Simulation summary

Crystal; Symmetry; System; Method; Remark; Result
GaGe; F-43m; -; vdW-DF2; -; "density of states within about 0.2 eV of the Fermi level 0.723 states/eV per atom; mean Fermi velocity 6.132 10⁵ m/s; shear modulus (Hill average) 3.93 GPa; elastic constant C44 8.84 GPa"
zinc diphosphide (ZnP2); R3m; (11-20) plane strained biaxially by +0.5%; HSE06 hybrid DFT; -; "density of states within about 0.2 eV of the Fermi level 0.270 states/eV per atom; mean Fermi velocity 11.13 10⁵ m/s"
Fe3Zn; Fm-3m; -; vdW-DF-cx; -; "density of states within about 0.2 eV of the Fermi level 1.022 states/eV per atom; mean Fermi velocity 2.082 10⁵ m/s; spin polarisation near the Fermi level -58.92 %; largest spin moment on one atom 2.311 μB"
HfMo3N2; P4mm; -; r2SCAN meta-GGA; -; "density of states within about 0.2 eV of the Fermi level 0.451 states/eV per atom; shear modulus (Hill average) 151.4 GPa; Young's modulus (Hill average) 386.5 GPa; elastic constant C11 503.7 GPa; elastic constant C12 205.6 GPa; elastic constant C13 169.3 GPa"
molybdenum(III) chloride (MoCl3); Pm-3m; -; SCAN+rVV10; -; "density of states within about 0.2 eV of the Fermi level 1.113 states/eV per atom; mean Fermi velocity 3.719 10⁵ m/s"
Ni2AuIn2; P3m1; -; DFT-LDA; -; density of states within about 0.2 eV of the Fermi level 0.520 states/eV per atom
Ba2Cu2PAs; P-6m2; -; rSCAN; -; density of states within about 0.2 eV of the Fermi level 0.106 states/eV per atom
W2VS4Te2; P3m1; -; r2SCAN+D3(BJ); -; "density of states within about 0.2 eV of the Fermi level 0.175 states/eV per atom; spin polarisation near the Fermi level -80.10 %; largest spin moment on one atom 0.787 μB"
φ-AgIn2; I4/mcm; [110] axis strained uniaxially by +0.5%; DFT (PBEsol); -; density of states within about 0.2 eV of the Fermi level 0.392 states/eV per atom
In5P2Sb3; Immm; -; GAM; -; density of states within about 0.2 eV of the Fermi level 0.529 states/eV per atom
NiAs-type aluminium arsenide; -; (0001) in-plane biaxial strain of +2%, no out-of-plane cell relaxation; DFT (PBEsol); -; "density of states within about 0.2 eV of the Fermi level 0.200 states/eV per atom; mean Fermi velocity 6.956 10⁵ m/s; energy relative to the unstrained cell 8.208 meV/atom; mean in-plane stress, positive in tension 3.611 GPa"
Pt4S; P-421c; 10 GPa; rMS-RPBEl; -; density of states within about 0.2 eV of the Fermi level 0.462 states/eV per atom
CdSr2RhO5; Immm; (001) in-plane biaxial strain of -2.25%, no out-of-plane cell relaxation; HSE06 hybrid DFT; doubtful: the k-mesh, or the interpolation on it, may be too coarse; density of states within about 0.2 eV of the Fermi level 0.083 states/eV per atom
Ir8FeCo; Cmmm; -; OFR2; -; "density of states within about 0.2 eV of the Fermi level 1.032 states/eV per atom; spin polarisation near the Fermi level 0.45 %; largest spin moment on one atom 2.783 μB"
Sc3Co2Al4; P-6; ferromagnetic (0001) sheets with alternating magnetization; TPSS; -; "density of states within about 0.2 eV of the Fermi level 0.556 states/eV per atom; spin polarisation near the Fermi level -5.55 %; largest spin moment on one atom 0.626 μB"
Au7Ag; Fm-3m; -; r2SCAN meta-GGA; -; density of states within about 0.2 eV of the Fermi level 0.287 states/eV per atom
Ni4Cu3; I4/mmm; (001) plane strained biaxially by -1.5%; DFT (PBEsol); -; "density of states within about 0.2 eV of the Fermi level 1.177 states/eV per atom; spin polarisation near the Fermi level -63.41 %; largest spin moment on one atom 0.473 μB; energy relative to the unstrained cell 3.507 meV/atom; mean in-plane stress, positive in tension -3.638 GPa"
MoFe4Au; F-43m; -; r2SCAN+SOC; doubtful: the result may owe much to the strain of another method's geometry; "density of states within about 0.2 eV of the Fermi level 0.596 states/eV per atom; largest spin moment on one atom 2.284 μB"
Mo2GaC MAX phase; -; [11-20] axis strained uniaxially by +1.5%; r2SCAN meta-GGA; -; "density of states within about 0.2 eV of the Fermi level 0.542 states/eV per atom; energy relative to the unstrained cell 1.508 meV/atom; uniaxial stress, positive in tension 2.785 GPa"
CoPd5; R32; at 12 GPa; DFT (PBEsol); -; "density of states within about 0.2 eV of the Fermi level 1.284 states/eV per atom; spin polarisation near the Fermi level -62.78 %; largest spin moment on one atom 2.114 μB; magnetocrystalline anisotropy (positive for an easy axis) -0.075 meV/atom; magnetocrystalline anisotropy per volume (positive for an easy axis) -0.903 MJ/m³; orbital moment of the most magnetic element 0.110 μB"
In2ZnSiO4; C2/m; +3% biaxial strain in the (001) plane; DFT (PBEsol); -; "density of states within about 0.2 eV of the Fermi level 0.043 states/eV per atom; energy relative to the unstrained cell 20.30 meV/atom; mean in-plane stress, positive in tension 8.668 GPa"
Au5Zn3; P4/mmm; 20 GPa; optPBE-vdW; -; density of states within about 0.2 eV of the Fermi level 0.230 states/eV per atom
Ta6FeSb2; P-62m; -; r2SCAN meta-GGA; -; "density of states within about 0.2 eV of the Fermi level 0.552 states/eV per atom; shear modulus (Hill average) 74.40 GPa; Young's modulus (Hill average) 198.1 GPa; elastic constant C11 311.4 GPa; elastic constant C12 161.2 GPa; elastic constant C13 139.5 GPa"
Ag8Li; P-3m1; -2.25% uniaxial strain along [0001]; DFT (PBEsol); -; "density of states within about 0.2 eV of the Fermi level 0.271 states/eV per atom; uniaxial stress, positive in tension -3.019 GPa"